First-principles data

When an ordered monolayer of the amine C18H39N (R-NH2 → RNH2*, R = octadecyl) on bare Ta(110) surface (4.35 molecules per nm², 1 per cell) is calculated with r2SCAN+rVV10 on rev-vdW-DF2 geometries (remark: this kind of calculation missed its lab check; such changes were mostly too negative), the work function shift relative to the uncoated surface is -2.99 eV.